Calculated properties

CuNi3O4 (Cmmm)
functional: r²SCAN+U+rVV10
volume per atom: 9.2 A^3/atom

Lu2MoO6 (C2/c), (110) surface, atoms: as cut, against: SiC
functional: band alignment (HSE06, as a correction to r²SCAN)
electron barrier height Φe from cubic SiC calculated with HSE06: -3.15 eV
HSE06 valence band offset (hole barrier) from cubic SiC: 4.37 eV
limiting injection barrier from cubic SiC (HSE06): -3.15 eV

Th6MnHg2 (P-62m, hexagonal)
functional: r2SCAN
net magnetization: 0.16 μB per atom

Ag2GeO3 (P212121, orthorhombic), iron interstitial defect
functional: the study of a defect (r²SCAN, against HSE06's band edges)
defect formation energy E_f (EF at midgap, most favorable chemical potentials): 3.11 eV
ΔEf of the interstitial (EF at mid-gap, μ of the pure element): -0.54 eV

Rb2Zn3S4 (Ibam, orthorhombic)
functional: r2SCAN
ΔEf: -1.16 eV/atom

Pd2AgGa (P4/mmm, tetragonal), (110)-oriented surface
functional: r2SCAN
work function: 4.54 eV

La6CoSn2 (Fm-3m, cubic)
functional: r2SCAN
mass per unit volume: 6.73 g/cm3
ΔE vs. competing phases: 10 meV per atom
E_coh per atom: 4.39 eV/atom
DOS(EF): 0.63 per eV per atom

MnCo6Al5 (Cmmm)
functional: r2SCAN
site magnetic moment (max.): 3.19 μB
μ0M: 0.00 T
absolute spin polarisation at the Fermi level: 0.00 %
energy gain of the FM state over the most stable alternative spin configuration: -11 meV per magnetic atom

EuCu (Pnma)
functional: r²SCAN+rVV10
site magnetic moment (max.): 6.85 μB
μ0M: 1.78 T
absolute spin polarisation at the Fermi level: 29 %
energy gain of the FM state over the most stable alternative spin configuration: 20 meV per magnetic atom

Sr2HoNbO6 (Fm-3m, cubic)
functional: r2SCAN
ΔEf: -3.35 eV/atom

HfZr2C2 (C2/c, monoclinic), (11-1)-oriented surface
functional: r2SCAN
work function: 3.37 eV

Na3GaSe3 (P21/c, monoclinic)
functional: r²SCAN+rVV10
net magnetization: 0.00 μB per atom